{"formula": "RuCu5", "sg": "C2/m", "xc": "r2SCAN", "lattice parameter a [Å]": 8.557, "b-axis length [Å]": 2.502, "lattice constant c [Å]": 7.389}
{"formula": "Ag5 Pt1", "sg": "No. 123", "case": "neutral Ag-site vacancy (V_Ag) (site 3 of 3), 24-atom simulation cell", "xc": "r2SCAN", "average outward displacement of the defect's nearest neighbors [Å]": -0.039, "maximum atomic displacement in the host lattice [Å]": 0.075}